Simulation summary

crystal, symmetry, system, theory, remark, result, observed
orthorhombic PtSi, -, -1% biaxial strain in the (001) plane, DFT-PBE, -, first-shell Si bond distance (max.) 2.862 angstrom; lattice strain Δd/d_0 of the (001) planes 0.960 %, -
TaMnB4, "Pmmm, no. 47", -, DFT-PBEsol, -, mass density 9.233 g/cm3; mean NN distance 1.922 angstrom; lattice parameter along the a axis 3.044 angstrom; unit-cell parameter b 3.173 angstrom; cell length c 5.198 angstrom; average distance from the Ta site to its 12 nearest neighbors 2.376 angstrom, -
α-quartz SiO2, "P3_221, no. 154", -, BKS (force field), -, lowest zone-center optical phonon frequency (negative if imaginary) 169.1 cm-1, -
WC-type CrC, P-6m2, -3% biaxial strain in the (0001) plane, DFT-PBEsol, -, DOS near E_F (about ±0.2 eV) 0.272 states/eV per atom; Fermi velocity averaged over the Fermi surface 4.171 10⁵ m/s; strain energy E_s 35.47 meV/atom; mean in-plane stress σ_∥ (positive = tensile) -24.28 GPa, -
Ti6GaAs, "P-6m2, no. 187", -1% biaxial strain in the (0001) plane, DFT (LDA), -, computed band-gap energy 0.00 eV, -
alpha-Sn, -, -, WC, doubtful: it includes the strain energy of another functional's geometry, E − E_β-Sn 33.24 meV/atom, -
Pb7Bi4Se13, "C2/m, no. 12", -0.5% uniaxial strain along [100], DFT (LDA), -, computed E_g (direct) 0.334 eV, "unstrained Pb7Bi4Se13 (monoclinic, C2/m): band gap = 0.29 eV"
ordered In0.5Ga0.5Bi, "R3m, no. 160", -, RPBE, -, total DOS at the Fermi energy 0.099 states/eV per atom, -